Simulation summary

c-Si, complex of substitutional selenium and substitutional tin, charge +1, spin 1/2, about C3v symmetry, nucleus: Si with 4 Si at 2.35 to 2.36 Å, 3.7 Å from the atom with the most spin, mean of 6 alike / DD-PBE0 on HSE06 geometries (remark: probably depends on the cell's size) / net spin within the atom's Voronoi cell: 0.012 electrons